First-principles data

bare Ru(0001) surface, reaction SiC4H10* + SiC4H9* + H* → Si2C4H11* + C4H9* at a full inhibitor layer of butylsilane (bound by SiH3(nBu) → SiC4H10* + H2; 6.3 per nm²), 1.57 nm² cell
functional: rev-vdW-DF2//r²SCAN+rVV10
remark: r2SCAN+rVV10 missed its lab check on layers' densities and losses
activation energy: 2.33 eV